Cs2NaAlAs2 in Ibam by GGA-PBE → volume per atom 32.5 Å³/atom
Fr2AgTaSe4 in C2 by r²SCAN+rVV10 → volume per atom 35.6 Å³/atom
AlSiTe3 in R-3 by r²SCAN+rVV10 → crystal density 5.02 g/cm³, signed distance to the hull of all other phases (positive above) -29 meV per atom, cohesive energy 3.54 eV/atom
orthorhombic caesium lead bromide by r²SCAN+rVV10 → crystal density 4.96 g/cm³, cohesive energy 3.12 eV/atom [measured: density = 4.87 g/cm³ (orthorhombic, 300 K)]